Simulation summary

DFT-PBEsol run on Ba5N2SeS in Cm (remark: doubtful) finished: conduction-band effective mass = 0.32 mₑ
PET-MAD-S 1.6 (machine-learned potential) run on Pb4HgTe5 in I4/mmm, -2% biaxial strain in the (001) plane finished: E_strain = 9.478 meV atom⁻¹, ⟨σ∥⟩ (tension positive) = -2.360 GPa
rVV10 run on orthorhombic SnGe₁₁ in C222 finished: theoretical bandgap energy = 0.00 eV
DFT (r2SCAN) run on tetragonal Pd₅Sn₂ in P4/mmm finished: density of states within about 0.2 eV of the Fermi energy = 0.179 states/eV per atom, Hill shear modulus = 53.47 GPa, VRH Young's modulus = 143.2 GPa, c11 = 196.7 GPa, c12 = 119.3 GPa, c13 = 128.6 GPa
hybrid DFT (HSE06) run on monoclinic Pb₃CdSSe₃ in Cm finished: ΔHf = -0.59 eV/atom
LMBJ run on monoclinic S₂As₂O₉ in P2₁/c, external pressure of 0.5 GPa finished: theoretical bandgap energy = 5.92 eV
LAK run on tetragonal Mg₄CoCu₃ in P4/mmm finished: density of states within about 0.2 eV of the Fermi energy = 0.345 states/eV per atom, spin polarization around the Fermi energy = -11.54 %, maximum local spin moment = 1.707 Bohr magnetons
rev-vdW-DF2 run on Ca2MnCl6 in R-3 finished: ΔHf = -2.10 eV/atom
CHGNet 0.3.0 (machine-learned potential) run on Sr2MoO5 in C2 finished: wavenumber of the lowest-lying optical phonon at the Brillouin zone centre (negative if imaginary) = 106.9 cm-1
DFT (r2SCAN) run on orthorhombic Pb₂Si₂CGe₃ in Cmm2 finished: density ρ = 6.383 g/cm³, average nearest-neighbour interatomic distance = 2.229 angstrom, length of lattice vector a = 7.142 angstrom, b = 8.176 angstrom, unit-cell edge length c = 6.242 angstrom, average distance from the Pb site to its 4 nearest neighbors = 2.718 angstrom
r2SCAN+D3(BJ) run on monoclinic C₁₈H₁₄N₂S₄ in P2₁/c, (100)-plane biaxial strain: +1%, cell clamped out of plane (remark: doubtful) finished: conduction-band effective mass = 3.47 mₑ
DFT-PBEsol run on tetragonal Co₇Rh in I4/mmm (remark: doubtful: it relaxed to a cell whose proportions differ from the given one's by over 8%) finished: net magnetization = 1.63 μB per atom